First-principles data

Within PBEsol, the Si adatom on the Si-terminated (110) surface of FeB-type TiSi (most stable rearrangement of the surface atoms found with 1×1 periodicity) (remark: the same calculation in r2SCAN missed its lab check on pure metals' adatoms; uses lower magnetic states in which it wasn't relaxed; this form of the face wouldn't be stable in equilibrium) is found to have a migration barrier (along [001]) of 0.67 eV and an activation energy of diffusion, formation plus migration (along [001], stoichiometric crystal at 300 °C) of 1.04 eV.

Within PBEsol on r²SCAN geometries, vacancy-mediated migration of Mo in Cu (Fm-3m, No. 225) (occupying the Cu lattice site, associated with a missing Cu atom) (remark: not checked against measurements) is found to have a migration barrier (in all three dimensions) of 0.94 eV, a top of the highest hop in which the guest moves (above the lowest guest-vacancy pair) of 0.94 eV and a solute-vacancy binding energy (positive if they attract) of 0.05 eV.

Vacancy-mediated migration of Al in ZrB2 (P6/mmm, No. 191) (occupying the Zr lattice site, associated with a missing Zr atom) was studied in optB86b-vdW on r²SCAN geometries (remark: not checked against measurements; activation energies built on it missed their lab check), where its migration barrier (within the (001) plane) equals 4.91 eV, its upper bound on the migration barrier (in all three dimensions) equals 8.25 eV and its top of the highest hop in which the guest moves (above the lowest guest-vacancy pair) equals 1.00 eV.

Within RPBE on r²SCAN geometries, Ga migration by the vacancy mechanism in NiSi (Pnma) (on Si's site, paired with a vacancy of Si, axes b < a < c) (remark: not checked against measurements; an upper bound; activation energies built on it missed their lab check) is found to have a migration barrier (along [010]) of 1.37 eV, a upper bound on the migration barrier (in all three dimensions) of 1.50 eV and a top of the highest hop in which the guest moves (above the lowest guest-vacancy pair) of 0.50 eV.

Co interstitial migration in Mo2N (I41/amd, No. 141) was studied in optB86b-vdW on r²SCAN geometries (remark: not checked against measurements; the host's order may not be its lowest; the perfect host can distort, which makes this less sure; a lower, rearranged form of the interstitial may be missing), where its migration barrier (in all three dimensions) equals 1.80 eV and its solution energy at the highest saddle (against bulk Co) equals 4.17 eV.

Within optB86b-vdW on r²SCAN geometries, Zn interstitial migration in WN (Pm-3m, No. 221) (remark: not checked against measurements) is found to have a migration barrier (in all three dimensions) of 4.95 eV and a solution energy at the highest saddle (against bulk Zn) of 6.59 eV.

An Y self-interstitial in YSi (Cmcm, No. 63) was studied in PBEsol (remark: the same calculation in r2SCAN missed its lab check on diffusion in compounds), where its migration barrier (along a) equals 0.83 eV, its activation energy of diffusion, formation plus migration (along a, stoichiometric crystal at 300 °C) equals 7.00 eV, its migration barrier (along b) equals 1.61 eV, its activation energy of diffusion, formation plus migration (along b, stoichiometric crystal at 300 °C) equals 7.78 eV, its migration barrier (along c) equals 1.26 eV and its activation energy of diffusion, formation plus migration (along c, stoichiometric crystal at 300 °C) equals 7.43 eV.

Within RPBE, diffusion of the Si self-interstitial in bulk C11b WSi2 (remark: not checked against measurements) is found to have a migration barrier of 0.40 eV.

Within PBEsol, diffusion of the O vacancy along the (-111) twin boundary in monoclinic ZrO2 (in the +2 charge state) (remark: not checked against measurements; no finite-size charge correction; the two grains differ in potential) is found to have a migration barrier (along [101]) of 0.75 eV, a migration barrier (in the plane, perpendicular to [101]) of 1.05 eV and a migration barrier in the easiest direction minus the bulk's of 0.08 eV.

Vanadium interstitial migration in zincblende SiGe (an ordered alloy, path: the lowest for long-range travel, charge +2) was studied in PBEsol (remark: a doubtful electronic state; not checked against measurements), where its migration barrier equals 1.36 eV, its migration volume (positive if pressure raises the barrier) equals 10.5 Å³, its slope of the migration barrier with tensile biaxial strain in the (001) plane (minimum over orientations) equals -66 meV/%, its slope of the migration barrier with tensile biaxial strain in the (001) plane (maximum over orientations) equals -66 meV/%, its slope of the migration barrier with tensile strain under uniaxial stress along [110] (minimum over orientations) equals -43 meV/% and its slope of the migration barrier with tensile strain under uniaxial stress along [110] (maximum over orientations) equals -20 meV/%.

Within HSE06 on r²SCAN geometries, W interstitial migration in Ti3SiC2 (P63/mmc, No. 194) (remark: not checked against measurements; a hybrid on so coarse a k-mesh is unreliable in a metal) is found to have a migration barrier (within the (001) plane) of 0.56 eV.

Vacancy-assisted diffusion of substitutional Ge on Si sites in C54-TiSi2 (path: the lowest for long-range travel along one line) was studied in RPBE (remark: not checked against measurements), where its migration barrier equals 0.72 eV.

Within PBEsol, F migration by the interstitial mechanism in cubic BAs (F-43m) (path: the lowest for long-range travel, charge -1) (remark: not checked against measurements) is found to have a migration barrier of 0.74 eV.

Within HSE06, Ti migration by the interstitial mechanism in wurtzite GaN (P63mc) (path: the lowest for long-range travel within one plane, charge +2) (remark: a change of spin could lower the barrier; not checked against measurements) is found to have a migration barrier of 2.12 eV and a migration volume (positive if pressure raises the barrier) of 6.8 Å³.

Within RPBE, the Al adatom on CuAl(20-1) (C2/m, Al/Cu termination) (ideal cut, cell with β = 125°) (remark: the same calculation in r2SCAN missed its lab check on pure metals' adatoms; another, rearranged cut of this plane is lower; this ideal face wouldn't be stable in equilibrium) is found to have a migration barrier (along [0-10]) of 0.65 eV and a migration barrier (across [0-10]) of 1.19 eV.

A Si self-interstitial in ZrSi (Cmcm, No. 63) was studied in PBEsol (remark: the same calculation in r2SCAN missed its lab check on diffusion in compounds; a lower path may exist), where its migration barrier (along b) equals 2.66 eV and its activation energy of diffusion, formation plus migration (along b, stoichiometric crystal at 300 °C) equals 7.08 eV.

Within PBEsol on r²SCAN geometries, vacancy-mediated migration of Zn in AlRu (Pm-3m, No. 221) (occupying the Al lattice site, associated with a missing Al atom) (remark: not checked against measurements; a structure wasn't relaxed in its final electronic state; an upper bound; activation energies built on it missed their lab check) is found to have a migration barrier (in all three dimensions) of 3.33 eV and a top of the highest hop in which the guest moves (above the lowest guest-vacancy pair) of 3.30 eV.

Within RPBE on r²SCAN geometries, Zn interstitial migration in MoSi2 (I4/mmm, No. 139) (remark: not checked against measurements) is found to have a migration barrier (within the (001) plane) of 2.23 eV and a migration barrier (in all three dimensions) of 3.04 eV.

Within PBEsol, the Al vacancy on Al/Au-terminated fluorite AuAl2(110) (unreconstructed surface) (remark: the same calculation in r2SCAN missed its lab check on pure metals' adatoms; this ideal face wouldn't be stable in equilibrium) is found to have a migration barrier (along [-110]) of 0.53 eV, an activation energy of diffusion, formation plus migration (along [-110], stoichiometric crystal at 300 °C) of 1.25 eV, a migration barrier (across [-110]) of 0.53 eV and an activation energy of diffusion, formation plus migration (across [-110], stoichiometric crystal at 300 °C) of 1.25 eV.

Within r2SCAN, Cu migration by the interstitial mechanism in Ta2N (P-31m) (remark: not checked against measurements) is found to have a migration barrier (within the (001) plane) of 1.88 eV, a migration barrier (in all three dimensions) of 3.18 eV and a solution energy at the highest saddle (against bulk Cu) of 6.25 eV.

Al vacancy diffusion along the Σ3(112)[1-10] symmetric tilt grain boundary in CsCl-type RhAl was studied in r2SCAN (remark: not checked against measurements), where its migration barrier (along [1-10]) equals 1.83 eV, its migration barrier (along [11-1]) equals 2.35 eV, its migration barrier in the easiest direction minus the bulk's equals -0.39 eV and its migration barrier in the easiest direction minus the bulk's, plus the segregation energy equals -0.19 eV.

Within r2SCAN, a single Ir adatom on the fcc Ir (311) surface (unreconstructed surface) (remark: this method missed its lab check; uses lower magnetic states in which it wasn't relaxed) is found to have a migration barrier (along [0-11]) of 1.00 eV, an activation energy of diffusion, formation plus migration (along [0-11]) of 1.53 eV, a migration barrier (across [0-11]) of 1.58 eV and an activation energy of diffusion, formation plus migration (across [0-11]) of 2.11 eV.

Within RPBE, the Si-site vacancy at the Si-terminated surface of the MnP-type PdSi(100) slab (unreconstructed surface) (remark: the same calculation in r2SCAN missed its lab check on pure metals' adatoms; another, rearranged cut of this plane is lower; this ideal face wouldn't be stable in equilibrium) is found to have a migration barrier (along [010]) of 0.41 eV and a migration barrier counted from the lowest metastable state on its path (along [010]) of 0.30 eV.

Within PBEsol, the Hf vacancy on Al-terminated D022 Al3Hf(112) (top atoms shifted to the lowest form found in the cut's own cell) (remark: the same calculation in r2SCAN missed its lab check on pure metals' adatoms; may not be converged with the cell's size) is found to have a migration barrier (along [11-1]) of 4.65 eV.

C interstitial migration in α-Al2O3 (path: the lowest for long-range travel, charge -2) was studied in r2SCAN (remark: not checked against measurements), where its migration barrier equals 2.12 eV, its migration volume (positive if pressure raises the barrier) equals 3.6 Å³, its slope of the migration barrier with tensile biaxial strain in the (001) plane equals 29 meV/%, its slope of the migration barrier with tensile strain under uniaxial stress along [100] (minimum over orientations) equals -87 meV/% and its slope of the migration barrier with tensile strain under uniaxial stress along [100] (maximum over orientations) equals 99 meV/%.

the Rh atom adsorbed on the mixed Rh–Si termination of MnP-type RhSi(010) (unreconstructed surface) was studied in r2SCAN (remark: this method missed its lab check on pure metals' adatoms), where its migration barrier (along [100]) equals 1.10 eV and its activation energy of diffusion, formation plus migration (along [100], stoichiometric crystal at 300 °C) equals 1.50 eV.

Within RPBE, diffusion of the Si vacancy along the metastable form of the coincidence interface of C54 TiSi2(001) with N-terminated wurtzite AlN(000-1) (matched at 4:9 surface cells, rotated by 0.1°, AlN strained by 2.5% and 1.9%, with a the shortest axis and c the longest) (remark: the same calculation in r2SCAN missed its lab check; an idealized interface; may depend on the cell's width; the clean interface may be only metastable) is found to have a migration barrier (along [110]) of 2.03 eV, a migration barrier (in the plane, perpendicular to [110]) of 2.03 eV, a migration barrier in the easiest direction minus the bulk's of 1.62 eV and a migration barrier in the easiest direction minus the bulk's, plus the segregation energy of -0.66 eV.

Within PBEsol, N interstitial migration in C (Fd-3m, No. 227) (path: the lowest for long-range travel, charge 0) is found to have a migration barrier of 1.70 eV.

Vacancy-mediated migration of Ga in Al3Ti (I4/mmm, No. 139) (occupying the Al lattice site, associated with a missing Al atom) was studied in PBEsol on r²SCAN geometries (remark: not checked against measurements; an upper bound; activation energies built on it missed their lab check), where its migration barrier (within the (001) plane) equals 0.82 eV, its upper bound on the migration barrier (in all three dimensions) equals 1.18 eV and its top of the highest hop in which the guest moves (above the lowest guest-vacancy pair) equals 0.72 eV.

Mo migration by the vacancy mechanism in Ti2AlN (P63/mmc) (on Al's site, paired with a vacancy of Al) was studied in r2SCAN (remark: not checked against measurements; activation energies built on it missed their lab check), where its migration barrier (within the (001) plane) equals 1.08 eV and its top of the highest hop in which the guest moves (above the lowest guest-vacancy pair) equals 1.08 eV.

Within optB86b-vdW on r²SCAN geometries, vacancy-mediated migration of In in Al2Cu (I4/mcm, No. 140) (occupying the Al lattice site, associated with a missing Al atom) (remark: not checked against measurements; activation energies built on it missed their lab check) is found to have a migration barrier (within the (110) plane) of 0.78 eV, a upper bound on the migration barrier (in all three dimensions) of 1.06 eV and a top of the highest hop in which the guest moves (above the lowest guest-vacancy pair) of 0.78 eV.

Within rev-vdW-DF2, diffusion of the Sc self-interstitial in bulk Al3Sc (remark: the same calculation in r2SCAN missed its lab check; the defect's lowest form includes an antisite, and might come apart; a path might leave an antisite behind) is found to have a migration barrier of 0.80 eV.